DFT results

Si–O–Si(O) dimer capped with H2P (left) and OCH3 (right) at −0.5% applied strain by Quantum ESPRESSO (PBE, equivalent core) => oxygen 1s binding-energy shift ΔEB 0.40 eV, left-atom Si 2p core level shift 1.26 eV, Si(2p) core-electron binding energy shift at the right atom 2.23 eV